Computed values

YKFr$_{2}$I$_{6}$ (Fm$\bar{3}$m)
functional: HSE
theoretical band gap: 4.36 eV

hexagonal MoTe$_{2}$, +0.5% [11$\bar{2}$0] uniaxial strain
functional: M08-HX
theoretical band gap: 2.97 eV
expt.: unstrained MoTe2 (P63/mmc): band gap 1.0 eV (indirect, bulk)

Ca$_{2}$OTe (P4/nmm)
functional: CAM-B3LYP
theoretical band gap: 5.62 eV

α-NaFeO2-type HfSrN$_{2}$ (R$\bar{3}$m), -2% isotropic strain within the (0001) plane
functional: WC
remark: doubtful: the gap is so narrow that the bands may be crossed or inverted
theoretical band gap: 0.10 eV